Computed values

interstitial H in a stack of monoclinic HfO2(010) between W(110) electrodes with 5.6 more O per nm², 1.3 Å from the outermost atomic plane of the electrode at interface 1, 9.4×10¹³ cm⁻² by r²SCAN (remark: one site in one model) -> number of electrons transferred from the defect to the electrode (Bader) -0.48, distance from the H atom to its nearest bonded neighbour, W 1.9 Å, hydrogen Bader charge -0.51 e
AlN(10-10), with one NH2 on each top Al and one H on each top N, reaction N-AlCl2* + NH3 → N-AlCl(NH2)* + HCl (co-reactant's ligand exchange; following N-H* + AlCl3 → N-AlCl2* + HCl; the grafted Al is bonded to one N and two NH2 of the surface), 0.93 nm² cell by RPBE//r2SCAN+rVV10 (remark: r2SCAN+rVV10 missed its lab check on barriers; a higher saddle may lie on the way) -> activation barrier from the adsorbed state 0.85 eV, E_TS − E(separated reactants) 0.87 eV, barrier for the back reaction out of an intermediate 0.61 eV, energetic span δE, max(E_j − E_i) with state j after state i, desorption included 1.03 eV
reaction of the F⁻ anion with the silicon nitride model compound Si(NH2)3-NHSiF3 to break the Si–N bond under aqueous conditions, explicit solvation by 3 further H2O, 1 mol dm⁻³ etchant, by an associative mechanism by LC-ωPBE-D3(BJ)/SMD//B3LYP-D4 (remark: this method missed its lab check) -> Gibbs free energy of the reactant complex relative to the separated reactants at 25 °C 28.1 kJ mol⁻¹, ΔG_TS1 relative to the sum of the isolated reactants (Si–F bond making, T = 25 °C) 59.8 kJ mol⁻¹, ΔG of the adduct intermediate with respect to the separate reactants at 25 °C 44.3 kJ mol⁻¹, G_rel(TS2) at 25 °C (Si–N bond rupture, isolated reactants = 0) 91.5 kJ mol⁻¹, Gibbs free energy of the product complex relative to the separated reactants at 25 °C 29.5 kJ mol⁻¹
a-InGaZnO4 (cooling rate 270 K/ps), In atom (with a share of the trapped electrons; neighbours O at 2.12, 2.15, 2.30 and 2.31 Å; nearest metal Zn at 2.66 Å; 1.88 Å from the defect) at an O vacancy holding one H (charge -1; as H on metal; the missing O was bonded to 2 In, 1 Ga and 1 Zn; nearest metals In at 1.9 Å, Ga at 1.9 Å, Zn at 2.0 Å, In at 2.7 Å and Ga at 3.6 Å) by LAK ΔSCF on r2SCAN geometries (remark: not checked against measurements; a learned potential made the glass; it may ionize in a larger cell; metals trap two of the electrons, and in HSE06 such forms are almost never as stable as charge +1; without the cell's charged background, about 0.2 eV higher per unit of positive charge) -> indium 3d core-level binding energy minus its mean value in the film without defects -0.76 eV
decomposition of surface-bound CH3CHCHC to surface-bound CH3CCHC and hydrogen adatom on Co(0001) by harmonic transition-state theory on optB88-vdW//rev-vdW-DF2 (remark: the same calculation in rev-vdW-DF2 missed its lab check on barriers) -> 200 °C forward rate constant, log10(k/s⁻¹) 9.0, 300 °C forward rate constant, log10(k/s⁻¹) 9.8, 400 °C forward rate constant, log10(k/s⁻¹) 10.3, log10 of the reverse rate coefficient in s⁻¹ per surface site at 300 °C, for unit coverages of the reacting species 8.9
CF2Cl2 → CF2Cl + Cl (gas phase) by CCSD(T)//ωB97X-D3(BJ) (remark: not checked against measurements) -> bond strength (BDE, 0 K) 3.44 eV
one Ir atom on free-standing pristine monolayer h-BN, where it lands by r2SCAN+rVV10 (remark: this method missed its lab check) -> absolute out-of-plane displacement from the sheet mid-plane 1.94 Å
4H-SiC, Fe_{i}, 4H polytype, charge -1, spin 1/2, about C1 symmetry, nucleus: Si with 4 C at 1.88 to 2.00 Å and 1 Fe at 2.22 Å, 2.22 Å from the atom with the most spin by DD-PBE0 on HSE06 geometries (remark: the isotropic part lacks core polarization) -> isotropic HFCC of ²⁹Si 6.47 MHz, anisotropic ²⁹Si hyperfine constant b (A∥ = a + 2b) -3.98 MHz
tetragonal WSi2 (space group #139), C11b phase, pure shear stress on the (013) plane in the [100] direction by r²SCAN -> strain normal to the shear plane at 1.4% shear strain 0.0 %, strain normal to the shear plane at 3.5% shear strain 0.1 %, strain normal to the shear plane at 7% shear strain 0.4 %, strain normal to the shear plane at 10.5% shear strain 1.0 %, strain normal to the shear plane at 14% shear strain 1.8 %, strain normal to the shear plane at 17.5% shear strain 2.9 %
pair of neutral F and La atoms in vacuum, lowest unrestricted SCF solution located by scalar-relativistic Hartree-Fock (remark: unlike r2SCAN's) -> N_α − N_β at R = 0.4 Å 4, N_α − N_β at R = 0.6 Å 4, N_α − N_β at R = 1.2 Å 2, N_α − N_β at R = 1.3 Å 2
Cu/Zr(0001) (single adatom) by PBEsol (remark: the same calculation in r2SCAN+rVV10 missed its lab check on barriers) -> hopping barrier along the easiest diffusion direction 0.049 eV
clean Si-Co-Si trilayer-terminated CoSi2(111), Co atom (in C2CoNO3; bonded to N and 2 C, and to Si and Co of the surface) of reacted Co(CO)3(NO) (split into C2CoNO3 (on Co and Si) and CO (on Co)), adsorbed at an areal density of 0.91/nm² by PBEsol ΔSCF on r2SCAN+rVV10 geometries (remark: its lab check passed, but had no case like this; its calibration, in a metal, may not carry over; other products may be lower; less sure for a transition metal in a compound) -> Co 2p3/2 core-level binding energy relative to E_F (calibrated against one experimental peak) 779.94 eV
hydroxylated wurtzite ZnO(0001), with 5.6 bridging OH per nm², surface Zn atom (bonded to 3 O, and to O of the adsorbate; 1.4 Å below the adsorbate-free surface's top heavy atom) beside the adsorbed product of the step O-InMe2* + H2O → O-InMe(OH)* + CH4 (earlier: InMe3 binds at O-H and loses Me as CH4), coverage 0.92 per nm² by r2SCAN ΔSCF on r2SCAN+rVV10 geometries (remark: its lab check passed, but had no case like this; the slab has an unscreened polarization field; the slab's own field lowers the top's lines by roughly 0.2 eV against the substrate's; the product may have lower forms) -> Zn 2p3/2 core-level shift with respect to the substrate line -0.06 eV, initial-state contribution to the substrate-referenced zinc 2p3/2 binding-energy shift -0.22 eV
non-crystalline HfO2 with 6.7 surface OH groups per square nanometer, reaction Ru(dmpd)2 → Ru(dmpd)* + dmpd* (Ru(dmpd)2 = bis(2,4-dimethylpentadienyl)ruthenium), 1.19 nm² supercell by r2SCAN+rVV10 (remark: one patch of a glass that a learned potential made; other bonds change too) -> Ru–O bond length of the newly formed bond in the product 2.10 Å, C–Hf bond length of the newly formed bond in the product 2.62 Å
gas-phase reaction AsH2(OiPr) → AsH3 + Me2CO by transition-state theory on r2SCAN-D4//PBE0-D3(BJ) (remark: not checked against measurements) -> log10[k∞(200 °C)/s⁻¹] -15.0, log10[k∞(300 °C)/s⁻¹] -10.1, log10[k∞(400 °C)/s⁻¹] -6.6
(2×1) Si0.5Ge0.5(100) with one hydrogen atom chemisorbed on each atom of the surface dimers, etch step (*Ge)2(*SiH)Ge(OH) + H2O(g) → (*Ge)(*SiH)Ge(OH)2 + *GeH (H2O breaking the Ge-Ge back bond), 1.22 nm² surface cell by r2SCAN+rVV10 (remark: one random arrangement of the alloy) -> ZPE correction to the activation energy from the adsorbed state -0.11 eV, vibrational zero-point correction to the saddle-point energy relative to the infinitely separated reactants -0.04 eV, ZPE correction to E_ads (before reaction) 0.07 eV, ΔZPE_rxn (separated reactants → product) 0.00 eV
gas-phase DEA reaction GaClBr + e⁻ → GaCl + Br⁻ by r2SCAN-D4//ωB97X-D3(BJ) (remark: not checked against measurements) -> thermodynamic threshold energy at 0 K -1.59 eV
gas-phase reaction GaH2I → GaH + HI by transition-state theory on r2SCAN-D4//PBE0-D3(BJ) (remark: not checked against measurements; the saddle lies below the separated products) -> log10[k∞(200 °C)/s⁻¹] -7.0, log10[k∞(300 °C)/s⁻¹] -3.0, log10[k∞(400 °C)/s⁻¹] -0.2
hydroxylated α-cristobalite SiO2(101) (single silanols, 4.9 OH/nm²), band of the rock of CH3 bonded to N (mixed with the C-C stretch of CH bonded to two C and Hf; the 2nd highest in wavenumber of 3 such; 3 modes per cell) at the reacting site after the step O-H* + HfCp(NMe2)3 → O-Hf(C5H5)(NMe2)2* + HNMe2, cell area 1.6 nm² by rev-vdW-DF2 (remark: not checked against measurements; the product may have lower forms) -> IR intensity per cell with the field normal to the surface 13 km/mol
single Cu adatom on 3% biaxially tensile-strained Rh(111) by PBEsol (remark: the same calculation in r2SCAN+rVV10 missed its lab check on metal adatoms) -> adsorption energy relative to the free atom (negative = bound) -3.467 eV
rock-salt AlN co-doped with 6.25 at.% Zn and 2.08 at.% W (cation basis), stress-free, Al44Zn3WN48 SQS supercell, one configuration by LDA (remark: not checked against measurements) -> cell parameter a 4.038 Å
gas-phase reaction Hf(MeCp)2(CH3)2 + HOSiH2OSiH2OH → Hf(OSiH2OSiH2OH)(MeCp)2(CH3) + CH4, second reactant: a molecular model of a pair of neighbouring silanols; surface modeled: silica by ωB97X-D3(BJ) -> bond distance d(H–O) (reactant 2, reacting bond) 0.97 Å, Mayer bond index for the H-O bond that reacts in the second reactant 0.93
CH3 loss from Si(CH3)2(OC(CH3)(CHC(CH3)(O)))* to give Si(CH3)(OC(CH3)(CHC(CH3)(O)))* and CH3* on Mo(110) by optB88-vdW//rev-vdW-DF2 (remark: the same calculation in rev-vdW-DF2 missed its lab check) -> barrier height from the adsorbed reactant to the transition state 0.50 eV
gaseous GeMe3Cl⁺, doublet, cation of: chlorotrimethylgermane by ωB97X-D3(BJ) -> Hirshfeld atomic charge of Ge 0.54 e, least positive Hirshfeld group charge among the methyl ligands 0.09 e, Hirshfeld charge per methyl ligand (most positive value) 0.31 e, Hirshfeld atomic charge of Cl -0.03 e, unpaired spin population on germanium from Hirshfeld analysis 0.16, lowest Hirshfeld spin population among the CH3 ligands 0.05